{"formula": "CaRh2As2", "sg": "P4/nmm", "xc": "r²SCAN", "elastic stiffness C11 [GPa]": 157, "elastic stiffness C12 [GPa]": 101, "elastic stiffness C13 [GPa]": 116, "elastic stiffness C33 [GPa]": 181, "elastic stiffness C44 [GPa]": 46.0, "elastic stiffness C66 [GPa]": 32.6}
{"formula": "TlCaBiI6", "sg": "P312", "xc": "r2SCAN+rVV10", "effective mass of electrons in the (001) plane [m₀]": 0.94, "conduction-band effective mass along c [m₀]": 0.47}